Computed values

r2SCAN run on Cu2SiTe2Se (Cmc21) finished: nearest neighbours (Si–Se) = 2.38 Å, nearest neighbours (Cu–Se) = 2.42 Å, nearest neighbours (Si–Te) = 2.49 Å